Calculated properties

[PBEsol] a single Bi adatom on Rh(110): d_min(adatom–Rh) at the saddle point of the lowest-energy hopping path = 2.58 Å, height above the topmost atom of the clean surface at the saddle point of the lowest-barrier hop = 1.60 Å, Bader charge at the transition state of the lowest-barrier hop = 0.44 e, adatom local spin magnetic moment, magnitude, by Hirshfeld analysis at the saddle of the minimum-barrier hop = 0.00 Bohr magnetons